Calculated properties

According to PBE, Li2MnCo3O8 (R3m) has a cell volume per atom of 9.4 Å³ per atom.

At the r2SCAN level, a 2D sheet of Zr3SnS8 shows a VBM depth below vacuum of 6.92 eV.

At the PBE level, RbGaF4 (I-4m2) shows a mh* (harmonic average over directions) of 4.711 m_e.

At the PBEsol level, Mg3Pb3S4Se2 (Cm) shows a cell volume per atom of 22.6 Å³ per atom.

According to PBEsol, LiIrSc2 (Fm-3m) has a lowest zone-centre optic mode frequency (negative when imaginary) of 152.9 1/cm.

According to revTPSS, L12 PtCu3 (remark: doubtful) has an average Fermi velocity of 5.240 10⁵ m/s.

In the lab, GeTe (R3m) shows a = 4.164, c = 10.69 Å (rhombohedral, 298 K, hexagonal axes) and a density of 6.2 g/cm³ (rhombohedral, low-temperature, experimental density). According to PBEsol, α-GeTe has a unit-cell edge length a of 4.163 Å, a unit cell dimension c of 10.48 Å, a ρ_calc of 6.338 g/cm3, an avg. NN distance rNN of 2.829 Å, a minimum distance from Ge to its nearest neighbors of 2.829 Å and a distance from Ge to its farthest first-shell neighbor of 3.129 Å.

At the PBEsol level, Sr2ZrTiO6 (I4/m) (remark: doubtful) shows a mh* (harmonic average over directions) of 1.967 m_e.